Calculated properties

With HSE06, we obtain for a Se-on-N substitution (Se(N)) in β-Si3N4 (charge +2, spin 1/2, on the N site with 3 Si at a mean 1.73 Å, about C3h symmetry, nucleus: Se with 3 Si at 2.25 Å, part of the defect and with the most spin) (remark: the isotropic part lacks core polarization; in a test radical the isotropic part was over 25% off the all-electron value) a Fermi contact hyperfine parameter a of ⁷⁷Se of 148 MHz and a ⁷⁷Se dipolar hyperfine constant T (A∥ = A_iso + 2T) of 332 MHz.